Calculated properties

Formula, Symmetry, Theory, Result
LiCa2Ga, Fm-3m, r2SCAN meta-GGA, density 2.49 g/cc; decomposition energy (negative if stable) -4 meV atom⁻¹; cohesive energy of the solid 2.45 eV/atom; Fermi-level density of states 0.55 per eV per atom
PdP8, C2/m, r2SCAN+rVV10, density 3.41 g/cc; decomposition energy (negative if stable) 79 meV atom⁻¹; cohesive energy of the solid 3.73 eV/atom
Ca4ZrPt2Ag2, I4/mmm, DFT (PBEsol), density 6.76 g/cc; Fermi-level density of states 0.59 per eV per atom
LuScRh2, Fm-3m, r2SCAN meta-GGA, density 10.07 g/cc; decomposition energy (negative if stable) 15 meV atom⁻¹; cohesive energy of the solid 5.84 eV/atom; Fermi-level density of states 0.30 per eV per atom
FrUTaO6, P4_122, r2SCAN meta-GGA, density 7.74 g/cc; decomposition energy (negative if stable) -35 meV atom⁻¹
BaZnTiO4, P1, r2SCAN meta-GGA, density 4.60 g/cc; decomposition energy (negative if stable) 64 meV atom⁻¹; cohesive energy of the solid 5.63 eV/atom
La3BeCl3, Pm-3m, r2SCAN+rVV10, density 4.40 g/cc; cohesive energy of the solid 4.59 eV/atom; Fermi-level density of states 0.247 per eV per atom
TiCoAs, Pnma, r2SCAN meta-GGA, density 7.57 g/cc; cohesive energy of the solid 4.86 eV/atom; Fermi-level density of states 0.189 per eV per atom
NaTlO2, R-3m, r2SCAN meta-GGA, density 8.02 g/cc; cohesive energy of the solid 3.42 eV/atom
NaLaW2O6, Fm-3m, r2SCAN meta-GGA, density 8.46 g/cc; decomposition energy (negative if stable) 192 meV atom⁻¹; cohesive energy of the solid 6.23 eV/atom; Fermi-level density of states 0.37 per eV per atom
NaLi2Sb, Fm-3m, r2SCAN meta-GGA, density 3.34 g/cc; decomposition energy (negative if stable) -7 meV atom⁻¹; cohesive energy of the solid 2.39 eV/atom
LiPd2Sn, Fm-3m, r2SCAN meta-GGA, density 9.02 g/cc; decomposition energy (negative if stable) -51 meV atom⁻¹; cohesive energy of the solid 3.90 eV/atom; Fermi-level density of states 0.37 per eV per atom